Compound, System, Theory, Remark, Result
regular Ge-Ge bond near the nitrogen-incorporated GeO2/Ge(001) interface, "mixed Ge/O coordination (3 Ge, 1 O), 0.1 Å inside a-GeO2 from interface 2", HSE, one site in one model; one charge is only metastable; not converged with the cell's size; this method missed its lab check; includes rebonding, "defect level for the vertical transition from charge -1 to 0, measured from the germanium valence band edge 0.08 eV; E(q = 0, geometry of q = -1) − E(q = 0, relaxed geometry) 1.95 eV; mass-weighted atomic displacement on charge capture or emission, ΔQ (0/-1) 15.8 amu^½ Å"
missing Ge atom close to the Al2O3/Ge(001) heterointerface, "Al2O3/Ge(001) interface 1 at the upper face of the Ge, 3.3 Å deep in Ge, site with Ge coordination number 4", HSE, one site in one model; includes a wider rearrangement of the stack; the defect moves or rebonds away from this site; its rebonding leaves an atom further out short of a bond; not converged with the cell's size; a charge may be bound only by the small cell; this method missed its lab check; includes rebonding, "defect level for the vertical transition from charge 0 to -1, measured from the germanium valence band edge 0.59 eV; E(q = -1, geometry of q = 0) − E(q = -1, relaxed geometry) 0.21 eV; mass-weighted atomic displacement on charge capture or emission, ΔQ (0/-1) 13.9 amu^½ Å"